CN3Nb2V2 (Cm, no. 8), uniaxial strain ∥ [001]: -1% | DFT (PBE) | longest Nb–neighbour distance in the first coordination sphere: 2.256 angstrom | average Poisson strain: 0.290 %
ordered NbAs0.5P0.5 (Cm, no. 8), uniaxial strain ∥ [100]: -1.5% | r2SCAN meta-GGA | longest Nb–neighbour distance in the first coordination sphere: 2.632 angstrom | average Poisson strain: 0.391 %
ordered LiTa0.5Nb0.5O3 (Amm2, no. 38), ε_biax = +1.5% in the (100) plane | DFT (PBEsol) | longest Nb–neighbour distance in the first coordination sphere: 1.976 angstrom | relative change in the (100) interplanar spacing: -0.728 %
NbO4V (Pmn2_1, no. 31), uniaxial strain ∥ [010]: +0.75% | DFT (PBEsol) | longest Nb–neighbour distance in the first coordination sphere: 2.164 angstrom | average Poisson strain: -0.303 %
ZrNbCrN3 (Imm2) | DFT (PBEsol) | longest Nb–neighbour distance in the first coordination sphere: 2.251 angstrom
Nb3Ni4Si4W (Pm, no. 6), ε_biax = -0.8% in the (001) plane | DFT (PBEsol) | longest Nb–neighbour distance in the first coordination sphere: 3.405 angstrom | relative change in the (001) interplanar spacing: 0.779 %
TaNb2N3 (Pmn21), -1.6% biaxial strain in the (001) plane | r2SCAN meta-GGA | longest Nb–neighbour distance in the first coordination sphere: 2.234 angstrom | relative change in the (001) interplanar spacing: 0.928 %
NbVNi6 (C2/m), +1% uniaxial strain along [001] | DFT (PBEsol) | longest Nb–neighbour distance in the first coordination sphere: 2.578 angstrom | average Poisson strain: -0.373 %
NbMo3S8 (Imm2) | PBE+D3(BJ) | longest Nb–neighbour distance in the first coordination sphere: 2.443 angstrom
ordered Ta0.25Nb0.75As0.5P0.5 (Cm, no. 8), ε_biax = +1.5% in the (010) plane | DFT (PBEsol) | longest Nb–neighbour distance in the first coordination sphere: 2.605 angstrom | relative change in the (010) interplanar spacing: -1.376 %
ordered Ta0.75Nb0.25C (C2/m, no. 12), uniaxial strain ∥ [001]: -0.5% | r2SCAN meta-GGA | longest Nb–neighbour distance in the first coordination sphere: 2.250 angstrom | average Poisson strain: 0.124 %
TaNb3P4 (C2), +1.5% uniaxial strain along [100] | r2SCAN meta-GGA | longest Nb–neighbour distance in the first coordination sphere: 2.572 angstrom | average Poisson strain: -0.319 %
NbO5Ta (P2_1/m, no. 11), ε_biax = +3% in the (001) plane | DFT (PBE) | longest Nb–neighbour distance in the first coordination sphere: 2.252 angstrom | relative change in the (001) interplanar spacing: -1.809 %
NbO8Ti3 (C2/m, no. 12), ε_biax = -1.2% in the (100) plane | r2SCAN meta-GGA | longest Nb–neighbour distance in the first coordination sphere: 2.004 angstrom | relative change in the (100) interplanar spacing: 1.485 %
niobium pentoxide (Pmmn, no. 59), uniaxial strain ∥ [001]: +2% | DFT (PBEsol) (remark: doubtful) | longest Nb–neighbour distance in the first coordination sphere: 2.258 angstrom
Ta2Nb3N5 (Cm), +2% biaxial strain in the (001) plane | DFT (PBE) | longest Nb–neighbour distance in the first coordination sphere: 2.292 angstrom | relative change in the (001) interplanar spacing: -1.121 %
ordered NbW0.5Mo0.5 (Pmm2, no. 25), ε_biax = +2% in the (001) plane | DFT (PBE) | longest Nb–neighbour distance in the first coordination sphere: 3.292 angstrom | relative change in the (001) interplanar spacing: -2.012 %
Nb5O12 (C2, no. 5), ε_biax = -0.8% in the (100) plane | DFT (PBE) | longest Nb–neighbour distance in the first coordination sphere: 2.130 angstrom | relative change in the (100) interplanar spacing: 0.799 %
yttrium niobate (P2_1/c, no. 14), ε_biax = -1.5% in the (100) plane | DFT (PBEsol) | longest Nb–neighbour distance in the first coordination sphere: 2.018 angstrom | relative change in the (100) interplanar spacing: 1.310 %
Nb2CoAlS2 (Pm), -1% uniaxial strain along [100] | DFT (PBE) | longest Nb–neighbour distance in the first coordination sphere: 2.785 angstrom | average Poisson strain: 0.241 %
GeNb2O8Ta (Pmm2, no. 25), P = 4 GPa | DFT (PBEsol) | longest Nb–neighbour distance in the first coordination sphere: 2.311 angstrom | volumetric strain: -2.842 %
Al5Co4NbTi2 (Pm, no. 6), ε_biax = -1.5% in the (100) plane | DFT (PBEsol) | longest Nb–neighbour distance in the first coordination sphere: 2.735 angstrom | relative change in the (100) interplanar spacing: 1.425 %
NbCoAl (Amm2), -0.5% uniaxial strain along [010] | DFT (PBEsol) | longest Nb–neighbour distance in the first coordination sphere: 3.252 angstrom | average Poisson strain: 0.110 %
NbW2MoSe8 (Imm2), at 1.5 GPa | PBE+D3(BJ) | longest Nb–neighbour distance in the first coordination sphere: 2.562 angstrom | volumetric strain: -2.613 %
NbY (Cm, no. 8), uniaxial strain ∥ [100]: -3% | DFT (PBE) | longest Nb–neighbour distance in the first coordination sphere: 3.365 angstrom | average Poisson strain: 1.325 %
NbSn2 (Fddd, no. 70), uniaxial strain ∥ [001]: -2.4% | DFT (PBEsol) | longest Nb–neighbour distance in the first coordination sphere: 2.946 angstrom | average Poisson strain: 0.646 %
NbNi3 (Pmmn, no. 59), ε_biax = -1% in the (001) plane | DFT (PBE) | longest Nb–neighbour distance in the first coordination sphere: 2.653 angstrom | relative change in the (001) interplanar spacing: 0.908 %
NbReS2Te2 (Pmn2_1, no. 31) | r2SCAN+D3(BJ) | longest Nb–neighbour distance in the first coordination sphere: 2.877 angstrom
Zr2NbN3 (Immm) | DFT (PBE) | longest Nb–neighbour distance in the first coordination sphere: 2.276 angstrom
HfZr4NbN6 (Cm), -1.5% biaxial strain in the (001) plane | r2SCAN meta-GGA | longest Nb–neighbour distance in the first coordination sphere: 2.331 angstrom | relative change in the (001) interplanar spacing: 1.049 %
C2NbSi (Pm, no. 6), ε_biax = +3.6% in the (001) plane | r2SCAN meta-GGA | longest Nb–neighbour distance in the first coordination sphere: 2.378 angstrom | relative change in the (001) interplanar spacing: -2.891 %
ZrNb3Si2Ge2 (Pmm2), +1.6% biaxial strain in the (001) plane | DFT (PBEsol) | longest Nb–neighbour distance in the first coordination sphere: 3.121 angstrom | relative change in the (001) interplanar spacing: -1.756 %